{"compound": "CaCu₄In", "space_group": "#216", "system": "-0.75% uniaxial deformation along [001]", "method": "hybrid DFT (HSE06)", "density of states within about 0.2 eV of the Fermi energy [states/eV per atom]": 0.390, "E_strain [meV per atom]": 0.243, "axial stress under uniaxial loading (tensile positive) [GPa]": -0.637}
{"compound": "Cs2MoOBr5", "space_group": "I4mm", "system": "-1.5% biaxial strain in the (001) plane", "method": "CHGNet 0.3.0 (machine-learned potential)", "E_strain [meV per atom]": 0.537, "average in-plane stress (tensile positive) [GPa]": -0.151}
{"compound": "RuNi", "space_group": "#164", "method": "DFT (r2SCAN)", "resistivity ρ at 300 K [μΩ-cm]": 13}
{"compound": "WMo₂Cr", "space_group": "#216", "system": "-2.25% (001) biaxial strain", "method": "BEEF-vdW", "remark": "without LO-TO splitting", "highest-frequency Γ mode without LO–TO splitting [1/cm]": 276}
{"compound": "Lu₂TiNbGe₂", "space_group": "#115", "method": "hybrid DFT (HSE06)", "formation energy per atom [eV/atom]": -0.8}
{"compound": "NaMgP", "space_group": "#187", "method": "DFT-PBEsol", "formation energy per atom [eV/atom]": -0.4}
{"compound": "Ti₂Nb₂CN₃", "space_group": "#99", "method": "PET-OMAD-S (machine-learned potential)", "elastic modulus C44 [GPa]": 128.5, "polycrystalline Poisson's ratio ν (Hill average)": 0.259, "longitudinal wave speed cL in a polycrystal [km/s]": 8.453, "polycrystalline shear wave velocity [km/s]": 4.821, "θD from elastic constants [K]": 737.7}
{"compound": "MnAg₂AuS₄", "space_group": "#121", "method": "r²SCAN+SOC", "density of states within about 0.4 eV of the Fermi energy [states/eV per atom]": 0.414, "highest spin moment of any atom [Bohr magnetons]": 2.714, "magnitude of the largest atomic orbital magnetic moment [Bohr magnetons]": 0.083}
{"compound": "MgB₂GeO₆", "space_group": "#148", "system": "+4.5% (112̄0) biaxial strain", "method": "DFT (r2SCAN)", "static dielectric constant κ": 10}
{"compound": "Pt₃Rh", "space_group": "#221", "method": "DFT-PBEsol", "minimum optical phonon frequency ω_min at the Γ point (imaginary modes negative) [1/cm]": 132.1}
{"compound": "ScTi2N3", "space_group": "P-3m1", "method": "PET-MAD-S 1.6 (machine-learned potential)", "Voigt–Reuss–Hill shear modulus [GPa]": 170.2, "VRH Young's modulus [GPa]": 413.6, "elastic modulus C11 [GPa]": 459.6, "elastic modulus C12 [GPa]": 130.7, "elastic modulus C13 [GPa]": 138.5, "elastic modulus C33 [GPa]": 440.6}
{"compound": "Ni₂C", "space_group": "#189", "system": "at the lattice parameters of Ni₂B", "method": "N12", "density of states within about 0.2 eV of the Fermi energy [states/eV per atom]": 0.406}
{"compound": "C15 Cr₂Zr", "method": "PET-OMat-S (machine-learned potential)", "minimum optical phonon frequency ω_min at the Γ point (imaginary modes negative) [1/cm]": 181.5}
{"compound": "NbPtAl₂", "space_group": "#123", "system": "-1.5% uniaxial deformation along [001]", "method": "MN15-L", "density of states within about 0.2 eV of the Fermi energy [states/eV per atom]": 0.431, "avg. Fermi velocity vF [10⁵ m/s]": 4.750}
{"compound": "PdPt₅Ag₂", "space_group": "#71", "system": "-1.6% uniaxial deformation along [001]", "method": "EAM (force field)", "E_strain [meV per atom]": 1.474, "axial stress under uniaxial loading (tensile positive) [GPa]": -1.971}
{"compound": "Sn2F3Br", "space_group": "Cmcm", "method": "DFT-PBEsol", "remark": "without LO-TO splitting", "highest-frequency Γ mode without LO–TO splitting [1/cm]": 408}
{"compound": "stannite-type CuZn₂InS₄", "system": "+2.4% uniaxial deformation along [110]", "method": "PET-MAD-S 1.6 (machine-learned potential)", "remark": "without LO-TO splitting", "highest-frequency Γ mode without LO–TO splitting [1/cm]": 324}
{"compound": "Mg2Sc2Cu3Zn", "space_group": "P-4m2", "method": "PET-OMat-S (machine-learned potential)", "formation energy per atom [eV/atom]": -0.2}
{"compound": "BaRhSnGe₂", "space_group": "#107", "system": "at the lattice parameters of BaNiSnGe₂", "method": "DFT-PBEsol", "ρ0λ along c [10⁻¹⁶ Ω m²]": 16.94}
{"compound": "In₄GaN₅", "space_group": "#12", "method": "DFT (LDA)", "remark": "doubtful: it includes the strain energy of another functional's geometry", "formation energy per atom [eV/atom]": -0.2}
{"compound": "ScCu₂Al₃", "space_group": "#191", "method": "hybrid DFT (HSE06)", "formation energy per atom [eV/atom]": -0.4}
{"compound": "CoAl₄", "space_group": "#166", "method": "DFT-PBEsol", "cell volume per atom [Å³/atom]": 14}
{"compound": "CsTlIn₂I₄", "space_group": "#10", "method": "SevenNet-l3i5 (machine-learned potential)", "K0 [GPa]": 11}
{"compound": "SrSn₅Te₆", "space_group": "#12", "method": "DFT-PBEsol", "me* [m0]": 0.11}
{"compound": "gamma′-gallium monoselenide", "space_group": "#166", "system": "-1.5% (0001) biaxial strain", "method": "PBEsol+D3", "E_strain [meV per atom]": 4.118, "average in-plane stress (tensile positive) [GPa]": -1.823}
{"compound": "CdZn₄S₄Se", "space_group": "#119", "method": "DFT (r2SCAN)", "me* [m0]": 0.17}
{"compound": "Ni₂CuIn", "space_group": "#123", "method": "DFT-PBEsol", "elastic modulus C13 [GPa]": 140.8, "elastic modulus C33 [GPa]": 214.3, "elastic modulus C44 [GPa]": 105.0, "polycrystalline Poisson's ratio ν (Hill average)": 0.311, "longitudinal wave speed cL in a polycrystal [km/s]": 5.191, "polycrystalline shear wave velocity [km/s]": 2.717}
{"compound": "MgZnCd₅Te₇", "space_group": "#8", "method": "DFT (r2SCAN)", "K0 [GPa]": 41}
{"compound": "BaPt₃Ga₄", "space_group": "#123", "method": "DFT (r2SCAN)", "density of states within about 0.2 eV of the Fermi energy [states/eV per atom]": 0.427}
{"compound": "Cu4TiTe4", "space_group": "I-42m", "system": "+0.75% uniaxial strain along [110]", "method": "DFT-PBEsol", "remark": "doubtful", "static dielectric constant κ": 14}
{"compound": "TaHfW₄Mo₂", "space_group": "#115", "method": "hybrid DFT (HSE06)", "calculated Eg [eV]": 0.0}
{"compound": "SrSnO3", "space_group": "R-3", "method": "DFT (r2SCAN)", "calculated Eg [eV]": 3.5, "experiment": "SrSnO3 (Pnma): band gap 4.16 eV"}